Simulation summary

trigonal In$_3$Rh$_2$Hf$_3$ in No. 157, Sn-for-In substitution, 1-in-18 replacement by HSEsol -> DOS within ~0.4 eV of E$_F$ 0.324 states/eV per atom
rhombohedral Sn$_4$Pt$_3$ in No. 166, neutral Sn vacancy (7-fold site), 28 atoms per supercell by DFT-PBEsol -> DOS within ~0.4 eV of E$_F$ 0.351 states/eV per atom